Simulation summary

* CaCd2As2 [P-3m1, No. 164]: r²SCAN harmonic mean of the directional hole effective masses 0.139 m0
* ordered Sc0.5Al0.5N [P4/mmm, No. 123], -1.5% uniaxial strain along [110]: LDA harmonic mean of the directional hole effective masses 0.253 m0
* wurtzite AlN [P63mc, No. 186], +1.5% biaxial strain in the (0001) plane: r²SCAN harmonic mean of the directional hole effective masses 0.670 m0, E_strain 6.694 meV atom⁻¹, average in-plane stress (tensile positive) 6.987 GPa
* Na2O [Fm-3m], at 5 GPa: PBEsol (remark: doubtful) harmonic mean of the directional hole effective masses 5.171 m0
* beta-cristobalite SiO2 [I-42d, No. 122], +2% biaxial strain in the (001) plane, other dimensions held: PBEsol harmonic mean of the directional hole effective masses 2.499 m0, E_strain 1.070 meV atom⁻¹, average in-plane stress (tensile positive) 0.858 GPa
* rock salt SrTe, -1.2% biaxial strain in the (110) plane: PBEsol harmonic mean of the directional hole effective masses 0.323 m0, arithmetic mean of the Voigt and Reuss shear moduli 22.58 GPa, Hill-averaged Young's modulus 56.58 GPa, E_strain 2.388 meV atom⁻¹, average in-plane stress (tensile positive) -0.881 GPa
* Al3PAs2 [I-4m2]: PBE harmonic mean of the directional hole effective masses 0.267 m0
* ordered Mg0.5Zn0.5O [I41/amd, No. 141]: PBEsol (remark: doubtful) harmonic mean of the directional hole effective masses 0.821 m0
* Ca2AsBr [R-3m]: LDA harmonic mean of the directional hole effective masses 0.518 m0
* c-BN, -1% biaxial strain in the (111) plane: LDA harmonic mean of the directional hole effective masses 0.539 m0, E_strain 4.633 meV atom⁻¹, average in-plane stress (tensile positive) -11.67 GPa
* ordered In0.5Sc0.5N [R3m, No. 160]: r²SCAN harmonic mean of the directional hole effective masses 0.932 m0
* zinc-blende CdTe [F-43m], +1% biaxial strain in the (001) plane: SCAN harmonic mean of the directional hole effective masses 0.178 m0, E_strain 1.184 meV atom⁻¹, average in-plane stress (tensile positive) 0.384 GPa [experimental value: unstrained CdTe (zincblende, F-43m): hole mass = 0.66 m_e (77 K)]
* InCl [Fm-3m]: TASK harmonic mean of the directional hole effective masses 0.407 m0
* Mg2SiO4 [Fd-3m], at 7.5 GPa: BLYP (remark: doubtful) harmonic mean of the directional hole effective masses 2.993 m0
* CaBe2P2 [P-3m1, No. 164]: r2SCAN+D3(BJ) harmonic mean of the directional hole effective masses 0.276 m0
* PbS [P63/mmc, No. 194]: vdW-DF-cx harmonic mean of the directional hole effective masses 0.269 m0 [experimental value: PbS (halite, Fm-3m): hole mass = 0.1 m_e (density-of-states)]
* TiSi3C4 [P-4m2], +1% biaxial strain in the (001) plane: LDA harmonic mean of the directional hole effective masses 0.688 m0
* zinc blende ZnS [F-43m, No. 216]: LDA harmonic mean of the directional hole effective masses 0.350 m0 [experimental value: hole mass = 0.59 m_e (zincblende, 300 K)]
* T2-MgAl2C2 [P-3m1], at 2 GPa: PBE harmonic mean of the directional hole effective masses 0.609 m0
* monoclinic ZrO2 [P21/c, No. 14]: TASK (remark: doubtful) harmonic mean of the directional hole effective masses 3.010 m0
* ordered Ge0.25Si0.75 [P3m1, No. 156]: WC harmonic mean of the directional hole effective masses 0.200 m0
* zinc blende AlP, -1% biaxial strain in the (001) plane: revPBE+D3 harmonic mean of the directional hole effective masses 0.348 m0, E_strain 1.660 meV atom⁻¹, average in-plane stress (tensile positive) -1.308 GPa
* CaF2 [Fm-3m, No. 225]: PBEsol harmonic mean of the directional hole effective masses 1.901 m0, arithmetic mean of the Voigt and Reuss shear moduli 42.07 GPa, Hill-averaged Young's modulus 108.8 GPa, elastic stiffness c11 166.0 GPa, elastic stiffness c12 48.18 GPa [experimental value: shear modulus = 44.4 GPa (fluorite), Young's modulus = 114 GPa (single crystal), C11 = 164.94 GPa (single crystal, 295.5 K), C12 = 44.8 GPa (single crystal)]
* LiAsO3 [R-3c, No. 167]: PBE (remark: doubtful) harmonic mean of the directional hole effective masses 1.452 m0
* tetragonal rutile SnO2, +3% biaxial strain in the (001) plane: AM05 harmonic mean of the directional hole effective masses 1.478 m0, E_strain 17.94 meV atom⁻¹, average in-plane stress (tensile positive) 7.518 GPa
* Mg2TiSnO6 [R3, No. 146]: PBE harmonic mean of the directional hole effective masses 1.614 m0, arithmetic mean of the Voigt and Reuss shear moduli 74.57 GPa, Hill-averaged Young's modulus 191.4 GPa, ω_max(Γ) of the simulation cell 654.8 cm⁻¹, formation energy referenced to the R-3 phases of MgTiO3 and MgSnO3 27.65 meV atom⁻¹, Poisson's ratio (Voigt–Reuss–Hill average) 0.284
* rock-salt MgSe [Fm-3m]: WC harmonic mean of the directional hole effective masses 0.345 m0
* ordered GeS0.5Te0.5 [R3m, No. 160], +1% biaxial strain in the (0001) plane: LDA (remark: doubtful) harmonic mean of the directional hole effective masses 0.255 m0
* ZrPtGe [F-43m, No. 216]: LDA harmonic mean of the directional hole effective masses 0.395 m0, arithmetic mean of the Voigt and Reuss shear moduli 66.92 GPa, Hill-averaged Young's modulus 177.3 GPa, elastic stiffness c11 235.2 GPa, elastic stiffness c12 135.0 GPa
* sinoite (Si2N2O): mBJ harmonic mean of the directional hole effective masses 2.801 m0
* B1 NaCl, at 4 GPa: PBE harmonic mean of the directional hole effective masses 1.196 m0
* O3-NaCoO2 [R-3m, No. 166], +1% biaxial strain in the (0001) plane: LDA (remark: doubtful) harmonic mean of the directional hole effective masses 4.693 m0